Simulation summary

hydroxylated (0001) slab of wurtzite ZnO (bridging OH: 5.6 nm⁻²), C atom (in C4H12GaN2; bonded to 3 H and N; C-N 1.44 Å; one of 2 alike) of the adsorbed product of the step O-H* + Ga(NMe2)3 → O-Ga(NMe2)2* + HNMe2, surface coverage 0.92 nm⁻² | r2SCAN on r2SCAN+rVV10 geometries (remark: the slab has an unscreened polarization field; the product may have lower forms) | Bader charge of C (ground state) 0.38 e | Bader charge of C (with the core hole, counting its charge) -0.73 e | adsorbate's gain of Bader electrons with the core hole (which overstates the charge transfer) 0.15 | range of the initial-state C 1s shifts over the like atoms (highest less lowest) 0.24 eV
acid dissociation [Mn(SO4)(H2O)5] ⇌ [Mn(SO4)(OH)(H2O)4]⁻ + H⁺ in water, ligand, in any protonation state: sulfate | r2SCAN-D4/SMD//B3LYP-D4 with 12 explicit outer waters (remark: the same calculation in ωB97M-V/SMD missed its lab check; the method's mean absolute error on like measurements is 2.6 log units) | pKa at 25 °C 9.6
uncovered β-Ga2O3 (010) surface, ordered monolayer of the thiol C18H38S (R-SH → RS* + H*, R = octadecyl, H* on a surface anion) | BEEF-vdW on rev-vdW-DF2 geometries (remark: this kind of calculation missed its lab check; at one density or more, includes a rearrangement of the surface) | packing density with the lowest energy per molecule (out of 1.46, 2.91 and 4.37) 1.46 molecules/nm²
monoclinic hafnium(IV) oxide, Sn_Hf–Y_Hf complex, charge 0, spin 1/2, about C1 symmetry, nucleus: O with 3 Hf at 2.16 to 2.20 Å and 1 O at 2.23 Å, with the most spin | DD-PBE0 on HSE06 geometries | isotropic ¹⁷O hyperfine coupling a -53.9 MHz | axial ¹⁷O hyperfine coupling b (A∥ = a + 2b) -93.8 MHz | quadrupole coupling eQVzz/h of ¹⁷O -9.60 MHz | net spin on the atom (in its Voronoi cell) 0.584 electrons
BSG oxide with a 4:15 B-to-Si atomic ratio (simulation cell Si30B8O72), reaction Si-O + H2 → Si-H + H-O of one molecule with one Si-O bond, scission of a representative 1.63 Å bond, with 4 O around the attacked silicon and 2 Si subtending 124° at the leaving oxygen | PBE0-D3(BJ) on r2SCAN+rVV10 geometries (remark: barely checked against measurements; the glass is a bond-switching model; probably about 0.2 eV too low, to judge by coupled cluster on molecules) | transition-state energy (relative to the free gas and the empty glass) 2.62 eV | activation barrier (from the molecule's lowest state beside the bond) 2.75 eV
Ni(tmeda)(C2H5)Cl* + H* -> Ni(tmeda)Cl* + C2H6* on the (111) surface of nickel, tmeda: tetramethylethylenediamine | r2SCAN+rVV10//rev-vdW-DF2 (remark: this method puts whole depositions too far uphill) | reaction energy (each species adsorbed separately) -0.80 eV
S3 Se1 Zn4 (space group P-43m, #215), C_i defect, chemically ordered alloy | DD-RSH-CAM (remark: a lower state may be missing; this method missed its lab check on levels) | zero phonon line (electron capture at charge +1) 2.16 eV | relaxation energy (electron capture at charge +1) 0.63 eV | mean phonon energy (electron capture at charge +1) 60 meV | lower bound on the Huang Rhys factor (electron capture at charge +1) 10.5 | classical barrier to nonradiative capture (electron capture at charge +1) 0.92 eV | emission peak if radiative (electron capture at charge +1) 1.53 eV
amorphous oxide of In and Ga in the atomic ratio 1:2, metal with the most spin at an O vacancy (charge +1) | HSE06 on r2SCAN geometries (remark: not checked against measurements; a learned potential made the glass; this method's Ga and In couplings were 30 to 70% too small in two measured radicals; the isotropic part lacks core polarization; such forms are almost never the stable ones; some sites may ionize in a larger cell) | isotropic ⁶⁹Ga hyperfine coupling (highest of 21 sites where that is Ga) 4036 MHz | scatter (1σ) of the isotropic ⁶⁹Ga hyperfine coupling (over 21 sites where that is Ga) 838 MHz
Ni-substituted hexagonal MoSi2(10-11) (one Mo site, 1.7 Å below the Si-terminated surface) | RPBE on rescaled rev-vdW-DF2 geometries (remark: the same calculation in rev-vdW-DF2 missed its lab check on pure metals) | substitution energy (Ni taken from ferromagnetic solid Ni, Mo returned to solid Mo) 0.95 eV | segregation energy (from the like site 4.6 Å deep, negative if this site is favored) -0.64 eV
hydroxylated α-Al2O3(0001), with 15.3 bridging OH per nm², Cl atom (in ClTi; bonded to Ti) of the adsorbed product of the step O-H* + (O)2TiCl2* → (O)3TiCl* + HCl (earlier: TiCl4 binds at O-H and loses Cl as HCl, then the grafted group loses Cl as HCl to another O-H), coverage 0.73 per nm² | PBEsol ΔSCF on r2SCAN+rVV10 geometries (remark: not checked against measurements; the product may have lower forms) | core-level Cl 2p3/2 binding-energy shift (relative to Cl bonded to Ti in gaseous TiCl4) -3.12 eV
pristine (111) facet of Al, ordered monolayer of the thiol C18H38S (R-SH → RS* + ½ H2, R = octadecyl) | rev-vdW-DF2 (remark: this kind of calculation missed its lab check) | packing density with the lowest energy per molecule (out of 3.63, 4.15 and 4.84) 3.63 molecules/nm²
insertion reaction SiHCl3 + SiHCl → SiH2ClSiCl3 in the gas phase | ωB97X-D3(BJ) | Si-H distance (broken bond, in the product) 3.15 Å | Si-H Mayer bond order (broken bond, in the product) 0.00 | Si-Si distance (new bond in the product) 2.32 Å | Si-Si Mayer bond order (new bond in the product) 0.91 | Si-H distance (new bond in the product) 1.48 Å | Si-H Mayer bond order (new bond in the product) 0.94
Ca:HfO2 in the antipolar Pbca phase, 6.25 cation% Ca, with compensating V_O on 3.12% of O sites, 0% biaxial strain relative to the polar phase's (001) plane, lowest-energy orientation for this phase, one Hf30Ca2O62 SQS cell | r2SCAN+rVV10 | volume per cation site 33.40 Å³ | mean in-plane stress (positive if tensile) 1.5 GPa
product complex of the gas-phase abstraction MoH2(EtCp)2 + OH → MoH2(cyclo[C(CHCH3)CHCHCHCH])(EtCp) + H2O, multiplicity: doublet | r2SCAN-D4//ωB97X-D3(BJ) (remark: not checked against measurements) | enthalpy at 298 K relative to the separated reactants -155.2 kJ/mol
α-quartz SiO2 (space group P3221), Ga on Si's site next to Ga on Si's site, charge -1, spin 1/2, about C1 symmetry, nucleus: Si with 4 O at 1.59 to 1.62 Å, 3.4 Å from the atom with the most spin | DD-PBE0 on HSE06 geometries (remark: the isotropic part lacks core polarization) | isotropic ²⁹Si hyperfine coupling a 0.39 MHz | axial ²⁹Si hyperfine coupling b (A∥ = a + 2b) -0.37 MHz
amorphous oxide of In and Zn in the atomic ratio 1:5, O atom (neighbours Zn at 1.81 Å (which has 3 O), Zn at 1.91 Å (4 O), Zn at 1.95 Å (4 O); 3.3 Å from the defect) at an O vacancy with one H 2.0 Å away (charge 0; as H on metal; the missing O was bonded to 4 Zn; the metals nearest to the vacant site are Zn at 1.9 Å, Zn at 1.9 Å, Zn at 2.3 Å, Zn at 2.4 Å and Zn at 3.4 Å) | r²SCAN (remark: a learned potential made the glass; it may ionize in a larger cell; this form is never the stable one in HSE06) | net s spin on the atom (in its PAW sphere) 0.002 electrons | net p spin on the atom (in its PAW sphere) 0.027 electrons
H-saturated Ge(100)-2×1 (two H per dimer, one on each Ge), band of the antisymmetric C-H stretch of CH3 bonded to C (2 modes per cell) at the reacting site after the step Ge-H* + Hf(NEtMe)4 → Ge-NEtMe* + HfH(NEtMe)3, in-plane cell area of 1.3 nm² | r2SCAN+rVV10 (remark: the product may have lower forms) | harmonic wavenumber (intensity-weighted mean) 3100 cm-1 | anharmonic wavenumber (Morse estimate) 2971 cm-1 | harmonic wavenumber with D in place of H 2296 cm-1
wurtzite aluminium nitride, Sc_Al–Y_Al complex, charge -1, spin 1/2, about C1 symmetry, nucleus: Al with 4 N at 1.83 to 1.91 Å, 3.13 Å from the atom with the most spin | HSE (remark: the isotropic part lacks core polarization) | isotropic ²⁷Al hyperfine coupling a 19.7 MHz | axial ²⁷Al hyperfine coupling b (A∥ = a + 2b) 0.90 MHz
boron monoarsenide (space group F-43m, #216), isotropic in-plane tensile strain, (111) orientation, out-of-plane lattice spacing optimized | r²SCAN | strain normal to the plane (at 24% biaxial strain) -3.6 %
H_i near the HfO2/InP(001) interface with In termination, 4.5 Å into the InP from interface 2, the lower cation-terminated (001) face of InP against HfO2, bonded to 1 H at charge +1, bonded to 1 In at charge -1, Fermi level at the VBM of InP, against H2 molecules | HISS (remark: one site in one model; not checked against measurements) | formation energy (charge 0) 1.51 eV
adsorbate-free ZrN(100), ordered monolayer of the thiol C4H10S (R-SH → RS* + ½ H2, R = butyl), 3.18 × 10¹⁴ molecules/cm², 1 per cell | rev-vdW-DF2 (remark: not checked against measurements) | reaction energy per molecule (from the uncoated surface and the gas, negative if favourable) -2.15 eV | reaction energy per area (from the uncoated surface and the gas, negative if favourable) -6.8 eV/nm² | work function of the uncoated surface 2.73 eV
glassy LaAlO3, reaction Al-O + CH3OH → Al-OCH3 + H-O of one molecule with one Al-O bond, at one 1.75 Å bond picked as typical, with the attacked Al bonded to 4 O, and the leaving O to 2 Al and 2 La at angles of 85°, 121° and 126° to the bond, with the molecule beside it, before it reacts | r2SCAN+rVV10 (remark: a learned potential made the glass; other bonds change too) | Bader charge of the attacked Al 2.47 e | Bader charge of the leaving O -1.59 e | Bader charge of the molecule's O -1.25 e | Bader charge of the transferred H 0.64 e
V_O defect in amorphous In-Sn-Zn oxide, In/Sn/Zn = 3/1/2, avg. over sites | r²SCAN (remark: a learned potential made the glass; not checked against measurements) | lowest single-hop barrier (charge +2, the vacancy moves) 0.64 eV
HI* on Al-terminated NiAl(100) | optB88-vdW//rev-vdW-DF2 (remark: the same calculation in rev-vdW-DF2 missed its lab check; some starts fell apart, so it may be short-lived) | adsorption energy (negative if bound) -0.34 eV
interstitial O in amorphous Ga-Zn oxide (Ga:Zn = 2:1), at a site where it rests at charge 0 as a peroxide ion, with O bonded to Ga at 1.95 Å, Zn at 2.03 Å, Ga at 2.03 Å, and O bonded to Ga at 1.99 Å, Zn at 2.22 Å | HSE (remark: a learned potential made the glass; not checked against measurements, and a related check on crystals missed; the RPA puts such levels lower in energy; one site in one model; includes a lasting rearrangement of the glass) | transition level below conduction band (0/-2) 1.77 eV
CoCp(CO)2 adsorbed on bare NiSi(010), in the setting Pnma, whose b is the shortest axis, non-dissociative adsorption, θ = 0.89 nm⁻² | r2SCAN+rVV10 (remark: partly dissociated, with a bond stretched by over 18%; the thin slab distorts; the surface is metastable, as it has a lower form) | deformation energy of the surface 0.67 eV | deformation energy of the adsorbate 7.32 eV | interaction energy of the deformed adsorbate and surface -11.48 eV
hafnium(IV) silicate (space group I4_1/amd, #141), N_O–P_Si complex, lowest-energy configuration for each charge state | HSE (remark: the supercell may bias an open shell's anisotropy; not checked against measurements) | slope of the formation energy with tensile biaxial strain in the (001) plane (charge +1, Fermi level at the valence band top) -38 meV/% | slope of the formation energy with tensile strain under uniaxial stress along [100] (charge +1, Fermi level at the valence band top, minimum over orientations) -32 meV/% | slope of the formation energy with tensile strain under uniaxial stress along [100] (charge +1, Fermi level at the valence band top, maximum over orientations) -4 meV/%
Al[CH3CH(CH2)CH3]3 adsorbate on the Al-terminated Ni2Al3(10-11) slab | rev-vdW-DF2 (remark: some starts fell apart, so it may be short-lived) | zero-point energy change on adsorption -0.02 eV | net Bader charge on the adsorbate -0.62 e | work function change on adsorption (one adsorbate per 1.93 nm²) -0.17 eV | highest harmonic wavenumber of the adsorbate 3007 cm-1
amorphous Ga-Zn oxide (Ga:Zn = 1:2), Zn atom (bonded to 4 O; 3.21 Å from the defect) at an O vacancy holding one H (charge +1; as H on metal; the missing O was bonded to 2 Ga and 1 Zn; nearest metals Zn at 1.9 Å, Ga at 2.0 Å, Ga at 2.4 Å, Zn at 3.2 Å and Ga at 3.3 Å) | r²SCAN (remark: such values missed their lab check; a learned potential made the glass) | quadrupole coupling C_Q of ⁶⁷Zn 31.7 MHz | field-gradient asymmetry η 0.10
gas-phase dissociation Ru(NH2)(hfac)(CO)2⁻ → Ru(hfac)(CO)2⁻ + NH2, hfac: hexafluoroacetylacetonato | ωB97M-V//ωB97X-D3(BJ) (remark: not checked against measurements) | dissociation energy at 0 K 1.74 eV
hydroxylated monoclinic ZrO2(-111) surface bearing 4.5 bridging OH per nm², reaction O-H* + Zr(MeCp)2Me(OMe) → O-Zr(MeCp)2Me* + MeOH (first ligand exchange), in-plane supercell area of 1.33 nm² | transition-state theory on rev-vdW-DF2//r2SCAN+rVV10 (remark: r2SCAN+rVV10 missed its lab check on barriers; a higher saddle may lie on the way; the products lie above the transition state) | log10 of the rate constant of crossing the barrier in s⁻¹ (from the adsorbed state, 100 °C) 6.2 | log10 of the rate constant of crossing the barrier in s⁻¹ (from the adsorbed state, 200 °C) 7.7 | log10 of the rate constant of crossing the barrier in s⁻¹ (from the adsorbed state, 300 °C) 8.7 | log10 of the rate constant of crossing the barrier in s⁻¹ (from the adsorbed state, 400 °C) 9.4
β-trisilicon tetranitride, Al_Si–Si_N complex, 3-fold Si-coordinated N site, mean distance 1.74 Å, total magnetic moment 0 μB for q = 0 and 1 μB for q = -1, metastable configuration for q = 0 | HISS (remark: a lower electronic state was found; one charge is never the lowest (negative U); the pair isn't bound at some charges; other motions may carry the capture; one vibration describes it poorly; such barriers missed their lab check, and real ones can be far lower) | Marcus capture barrier (hole capture at charge -1) 0.78 eV